At the AM05 level, cubic Ca1 Lu2 O4 in Fd-3m shows a formation enthalpy of -3.43 eV atom⁻¹. At the PBEsol level, triclinic Cl3 Cu1 Fe1 I1 in P1 (remark: not the ground state) shows a formation enthalpy of -0.63 eV atom⁻¹. At the MS2 level, tetragonal BaCuO2 (barium cuprate) in P4/nmm (remark: doubtful: it includes the strain energy of another functional's geometry) shows a formation enthalpy of -1.71 eV atom⁻¹. At the HSE06+D3(BJ) level, trigonal Nb1 Pt3 Se6 Te2 in P3m1 (remark: doubtful: it includes the strain energy of another functional's geometry) shows a formation enthalpy of -0.51 eV atom⁻¹.